Computed values

| Formula | Space group | Theory | Magnetization M [Bohr magnetons per atom] |
|---|---|---|---|
| Y(HCO₂)₃ | R3m | r2SCAN meta-GGA | 0.00 |